First-principles data

A tin-on-zinc substitution (site 3 of 4) in Zn₈RhMg₃ (R3m) (12.5% Sn) was studied in SCAN+rVV10 (remark: doubtful), where its density of states N(E) averaged over approximately EF ± 0.4 eV equals 0.285 states/eV per atom.
Within DFT-LDA, a neutral O vacancy (next to 1 Si) in SnGeSi2O8 (P-4) (24-atom cell, from the pure elements) (remark: doubtful: it includes the strain energy of another functional's geometry) is found to have an E_f of 3.7 eV.
Within r2SCAN meta-GGA, Rb substituting for Cs in CsCaHF2 (P4/mmm) (1 in 8) is found to have a lattice parameter a of 4.516 Å, a unit-cell edge length c of 4.548 Å, an average distance from the dopant site to its 12 nearest neighbors of 3.165 Å and a relative change in mean atomic volume of -0.604 %.
Within optPBE-vdW, CuGd₂O₄ (I4/mmm) is found to have a magnetization M of 2.0 μB per atom.
Within DFT (PBEsol), ordered VTa₀.₅Nb₀.₅O₄ (Immm) is found to have a longitudinal sound speed in the polycrystalline material of 7.438 km s⁻¹, a S-wave velocity of the polycrystalline material of 3.891 km s⁻¹ and a Debye temperature from elastic wave velocities of 586.1 K.
A neutral molybdenum-on-antimony antisite defect in MoHfSb (I4/mmm) (30-atom cell) was studied in r2SCAN-L, where its density of states N(E) averaged over approximately EF ± 0.4 eV equals 0.438 states/eV per atom.
Within PET-OMat-S+D3(BJ) (machine-learned potential), AgSrSbSe₃ (P2₁/m) is found to have a heat of formation of -0.8 eV per atom.
Within BEEF-vdW, Ga₈RhSc₂ (Cmmm) is found to have a density of states N(E) averaged over approximately EF ± 0.4 eV of 0.334 states/eV per atom.